DFT results

Calculations on ordered Rb0.5Na0.5InBr3 in R3 with r2SCAN+rVV10 yield a nearest neighbours (In–Br) of 2.69 Å, a nearest neighbours (Na–Br) of 3.06 Å and a nearest neighbours (Rb–Br) of 3.32 Å.
Calculations on Ir3PtGe4 in Pm with r2SCAN yield a nearest neighbours (Ir–Ge) of 2.45 Å and a nearest neighbours (Pt–Ge) of 2.49 Å.
With r2SCAN, we obtain for LaCoIrSn2 in P4/nmm a nearest neighbours (Co–Sn) of 2.51 Å, a nearest neighbours (Ir–Sn) of 2.65 Å and a nearest neighbours (La–Sn) of 3.38 Å.
With r2SCAN+U, we obtain for Mn2Ti3W(PO4)6 in R3 a nearest neighbours (P–O) of 1.50 Å, a nearest neighbours (Ti–O) of 1.87 Å, a nearest neighbours (W–O) of 2.07 Å and a nearest neighbours (Mn–O) of 2.20 Å.